First-principles data

When a Sn-on-Se substitution in cubic zinc(II) selenide (neutral defect with 2 unpaired electrons) is calculated with r2SCAN meta-GGA (remark: rough, as its electronic state depends on the k-points; rough, as a distortion around the defect is nearly unstable), the Sn–Zn stretching force constant for the nearest Zn atom is 5.6 eV/Å², the k_stretch(Sn–Zn) for the 2nd–3rd closest Zn atoms to Sn is 2.7 eV/Å² and the k_stretch(Sn–Zn) for the 4th nearest Zn is 3.0 eV/Å².